Computed values

Within r2SCAN with semicore states, an In atom (bonded to 6 O at 2.12 to 2.49 Å) in amorphous phase of InGaZnO<sub>4</sub> (3 K/ps quench) (quenched sample no. 4, free of defects) (remark: such values missed their lab check, which had only other elements; a learned potential made the glass; the sign means little, as η is near 1) is found to have a quadrupole coupling C_Q of ¹¹⁵In of -156 MHz.